Calculated properties

crystal; space group; case; method; remark; result
GaAl4Sb5; Cm; -; DFT-PBEsol; -; CBM effective mass 0.19 m0
EuY2O4I; P4/mmm; -; DFT-HSE06; -; atomic volume 18 Å^3/atom
Rb3AsSe4; I-43m; -; BEEF-vdW; -; CBM effective mass 0.94 m0
SrMgSb; I4/mmm; at 2 GPa; SOGGA; -; lowest zone-center optical phonon frequency (negative if imaginary) 67.55 cm⁻¹
BGa2As2Sb; P3m1; -; DFT-r2SCAN; -; "lowest zone-center optical phonon frequency (negative if imaginary) 59.17 cm⁻¹; average lattice thermal conductivity at 300 K 40.87 W/mK; phonon thermal conductivity perpendicular to the c-axis at 300 K 45.24 W/mK; c-axis lattice thermal conductivity at 300 K 32.14 W/mK; isotropic average of the lattice thermal conductivity tensor at 300 K in the absence of isotopic disorder 42.30 W/mK"
RuAsSe; P21/c; -; DFT-PBEsol; -; "shear modulus (VRH average) 99.05 GPa; Young's modulus (Voigt–Reuss–Hill average) 245.4 GPa; ν_H 0.239; longitudinal sound velocity v_l (polycrystalline) 5.952 km/s; v_t (polycrystal) 3.486 km/s"
MgPt2Ni; Cmmm; shear strain of +6.75% between the [010] and [100] directions; DFT-r2SCAN; -; "mean nearest-neighbour (NN) spacing 2.610 angstrom; minimum first-shell distance around Mg 2.610 angstrom; maximum first-shell bond length around magnesium 2.821 angstrom"
PtPd; I41/amd; -; DFT-r2SCAN; -; "ρ_ph(300 K) in the ab plane 14.38 μΩ cm; c-axis ρ_e-ph at 300 K 21.29 μΩ cm; electron-phonon coupling parameter 0.533; electronic mean free path at T = 300 K 4.721 nm"
TiHf2; Cmmm; -; PET-OMat-S (machine-learned potential); -; atomic volume 21 Å^3/atom
PdAlO2; P63/mmc; -; MS2; -; near-Fermi-level density of states (DOS, window half-width ≈ 0.2 eV) 0.103 states/eV per atom
Nb4Mn; I4/m; -; r2SCAN+rVV10; -; calculated E_g 0.0 eV
InSiCN; P3m1; -; PBEsol+D3(BJ); -; CBM effective mass 0.22 m0
SrPtP; P-6m2; -; LDA+SOC; -; calculated E_g 0.0 eV
CrGeS2; R-3m; -; DFT-PBEsol; not the ground state; "volumetric mass density 4.219 g cm⁻³; mean nearest-neighbour (NN) spacing 2.390 angstrom; lattice parameter a 3.314 angstrom; unit cell dimension c 23.42 angstrom; average Ge-site bond length (2 nearest neighbors) 2.582 angstrom"
CaBe; Pmma; -; PET-OMAD-S (machine-learned potential); -; atomic volume 25 Å^3/atom
NaZr2AsTe2; R-3m; -; DFT-r2SCAN; -; lowest zone-center optical phonon frequency (negative if imaginary) 76.34 cm⁻¹
Ti3Ir2NiGa3; P-62m; -; MACE-MPA-0 (machine-learned potential); -; lowest zone-center optical phonon frequency (negative if imaginary) 66.64 cm⁻¹
Ag4C2S5O; P1; -; DFT-r2SCAN; -; calculated E_g 0.8 eV
Pt5S3Se5Te2; P3m1; -; rVV10; -; lowest zone-center optical phonon frequency (negative if imaginary) 14.54 cm⁻¹
Cd2HgS3; P63mc; -; r2SCAN+rVV10; -; atomic volume 25 Å^3/atom
Pb5SnS6; P-3m1; -; DFT-HSE06; -; "volumetric mass density 7.103 g cm⁻³; mean nearest-neighbour (NN) spacing 2.966 angstrom; lattice parameter a 4.202 angstrom; unit cell dimension c 20.60 angstrom; average S-site bond length (6 nearest neighbors) 2.972 angstrom"
Ni2CoGa; F-43m; -; DFT-r2SCAN; -; formation enthalpy -0.2 eV per atom
orthorhombic YInO3; -; -; optB86b-vdW; -; CBM effective mass 0.38 m0
CoNiTe2O2; P4mm; -1.2% isotropic strain within the (001) plane; LDA+U; -; magnetic moment per atom 0.6 μ_B/atom